With HSE06, we obtain for CaPd2SiP (I4mm, #107) (remark: doubtful: it includes the strain energy of another functional's geometry) a heat of formation of -0.96 eV atom⁻¹.